Computed values

* Hf7 N16 Sr8 Ti1(13-1) (space group C2/m, #12): r²SCAN surface energy per unit area 0.92 J m⁻²